Computed values

| compound | symmetry | case | functional | remark | electron effective mass [m₀] | experiment |
|---|---|---|---|---|---|---|
| orthorhombic Zr$_{2}$SrBaO$_{6}$ | Amm2 | - | DFT-PBE | - | 0.54 | - |
| tetragonal TiSrN$_{2}$ | P4/nmm | at 15 GPa | DFT-PBEsol | doubtful | 0.17 | - |
| NiSnI6 | R3 | - | DFT (LDA) | doubtful: the gap is so narrow that the bands may be inverted | 0.87 | - |
| monoclinic InSe | C2/m | - | vdW-DF-cx | - | 0.20 | InSe (phase not stated): electron mass = 0.143 m_e |
| orthorhombic ordered Mg$_{0.75}$Zn$_{0.25}$O | Cmmm | uniaxially strained by -2.4% along [010] | DFT-PBE | - | 0.30 | - |
| rutile NiF2 | P42/mnm | - | PBEsol+U | - | 2.01 | - |
| orthorhombic BiAgK$_{2}$ | Cmcm | uniaxially strained by -1.5% along [100] | DFT-PBEsol | - | 0.17 | - |
| rhombohedral BiLiO$_{3}$ | R$\bar{3}$c | at 7.5 GPa | DFT-PBEsol | - | 0.56 | - |
| cubic Na$_{6}$AsPO$_{8}$ | P23 | at 5 GPa | DFT (r2SCAN) | - | 0.48 | - |
| B2S3 | R-3c | - | rev-vdW-DF2 | - | 0.35 | - |
| ordered VS$_{0.5}$Se$_{1.5}$ | - | sheet, same cell size and shape as W$_{2}$SSe$_{3}$ | DFT (r2SCAN) | doubtful | 0.66 | - |
| CdSn3O4 | - | sheet | DFT (LDA) | - | 2.40 | - |